Calculated properties

r²SCAN predicts that β-moly disilicide has an onset of strong absorption (10 per μm) of 1.331 eV, a reflectance at 589 nm of 55.06 %, a refractive index at 589 nm of 5.484, an extinction coefficient at 589 nm of 2.602, a refractive index at 193 nm of 2.531 and an extinction coefficient at 193 nm of 3.679. In experiments on MoSi2 (C11b, I4/mmm), the refractive index is 4.778 (single crystal, at 1239.8 nm, in the basal plane, ellipsometry).
LAK predicts that HfAgBaNaS4 (space group P-42c) has an onset of strong absorption (10 per μm) of 3.325 eV, a reflectance at 589 nm of 16.97 %, a refractive index at 589 nm of 2.401, an extinction coefficient at 589 nm of 0.000, a refractive index at 193 nm of 2.102 and an extinction coefficient at 193 nm of 1.436.
DD-PBE0 predicts that SnZrSr2O6 (space group P4/mmm) has an onset of strong absorption (10 per μm) of 6.464 eV, a reflectance at 589 nm of 9.642 %, a refractive index at 589 nm of 1.901, an extinction coefficient at 589 nm of 0.000, a refractive index at 193 nm of 2.388 and an extinction coefficient at 193 nm of 0.145.
r²SCAN predicts that KRhGeS4 (space group Imma) has an onset of strong absorption (10 per μm) of 1.774 eV, a reflectance at 589 nm of 36.24 %, a refractive index at 589 nm of 3.800, an extinction coefficient at 589 nm of 0.894, a refractive index at 193 nm of 1.727 and an extinction coefficient at 193 nm of 1.771.
LDA predicts that LiBSe2 (space group I-42d) has an onset of strong absorption (10 per μm) of 3.707 eV, a reflectance at 589 nm of 23.21 %, a refractive index at 589 nm of 2.859, an extinction coefficient at 589 nm of 0.000, a refractive index at 193 nm of 2.277 and an extinction coefficient at 193 nm of 2.305.
TASK predicts that ordered In0.25Al0.75Sb0.625As0.375 (space group P3m1) (-0.5% biaxial strain in the (0001) plane) has an onset of strong absorption (10 per μm) of 3.060 eV, a reflectance at 589 nm of 27.34 %, a refractive index at 589 nm of 3.190, an extinction coefficient at 589 nm of 0.075, a refractive index at 193 nm of 1.406 and an extinction coefficient at 193 nm of 2.645.
N12-SX gives Sc3SbIn2F14 (space group Imm2) an onset of strong absorption (10 per μm) of 5.595 eV, a reflectance at 589 nm of 6.836 %, a refractive index at 589 nm of 1.708, an extinction coefficient at 589 nm of 0.000, a refractive index at 193 nm of 2.090 and an extinction coefficient at 193 nm of 0.917.
PBEsol predicts that wurtzite-derived zinc silicon nitride (+1.8% shear strain between [100] and [010]) has an onset of strong absorption (10 per μm) of 4.790 eV, a reflectance at 589 nm of 16.47 %, a refractive index at 589 nm of 2.366, an extinction coefficient at 589 nm of 0.000, a refractive index at 193 nm of 2.885 and an extinction coefficient at 193 nm of 1.298. In the lab, ZnSiN2 (Pna21) shows a refractive index of 2.179 (film, at 676.4 nm, in the basal plane, TE min guided mode, assumed to be n_x).
PBEsol predicts that Sn3GeO8 (space group Immm) (-2.4% biaxial strain in the (001) plane) has an onset of strong absorption (10 per μm) of 3.706 eV, a reflectance at 589 nm of 14.38 %, a refractive index at 589 nm of 2.221, an extinction coefficient at 589 nm of 0.030, a refractive index at 193 nm of 2.353 and an extinction coefficient at 193 nm of 0.645.
DD-PBE0 gives CaGeSe2 (space group Fd-3m) an onset of strong absorption (10 per μm) of 2.702 eV, a reflectance at 589 nm of 32.38 %, a refractive index at 589 nm of 3.640, an extinction coefficient at 589 nm of 0.005, a refractive index at 193 nm of 0.588 and an extinction coefficient at 193 nm of 2.562.
PBEsol predicts that chalcopyrite-type CuPN2 (+2.4% biaxial strain in the (001) plane, other dimensions held) has an onset of strong absorption (10 per μm) of 2.925 eV, a reflectance at 589 nm of 23.67 %, a refractive index at 589 nm of 2.895, an extinction coefficient at 589 nm of 0.033, a refractive index at 193 nm of 2.479 and an extinction coefficient at 193 nm of 0.877.
PBE0 predicts that Zn2SnCdTe4 (space group I-4) has an onset of strong absorption (10 per μm) of 2.450 eV, a reflectance at 589 nm of 31.51 %, a refractive index at 589 nm of 3.559, an extinction coefficient at 589 nm of 0.000, a refractive index at 193 nm of 1.566 and an extinction coefficient at 193 nm of 2.382.
M06-HF predicts that NaHSe (sodium hydroselenide) (space group C2/m) has an onset of strong absorption (10 per μm) of 8.304 eV, a reflectance at 589 nm of 4.615 %, a refractive index at 589 nm of 1.547, an extinction coefficient at 589 nm of 0.000 and a refractive index at 193 nm of 1.703.
HSE06 gives AlCsSe2 (space group Immm) (at 8 GPa) an onset of strong absorption (10 per μm) of 4.651 eV, a reflectance at 589 nm of 15.35 %, a refractive index at 589 nm of 2.288, an extinction coefficient at 589 nm of 0.000, a refractive index at 193 nm of 2.914 and an extinction coefficient at 193 nm of 1.183.
M06-SX gives Sb2Te3 (space group I41md) (on the lattice of In2Te3) an onset of strong absorption (10 per μm) of 0.843 eV, a reflectance at 589 nm of 46.08 %, a refractive index at 589 nm of 3.585, an extinction coefficient at 589 nm of 2.361, a refractive index at 193 nm of 0.966 and an extinction coefficient at 193 nm of 1.646. In experiments on unstrained Sb2Te3 (trigonal, R-3m), the refractive index is 9.
r²SCAN gives Ag3Na3As2 (space group R-3m) an onset of strong absorption (10 per μm) of 1.436 eV, a reflectance at 589 nm of 38.69 %, a refractive index at 589 nm of 3.503, an extinction coefficient at 589 nm of 1.605, a refractive index at 193 nm of 1.052 and an extinction coefficient at 193 nm of 1.551.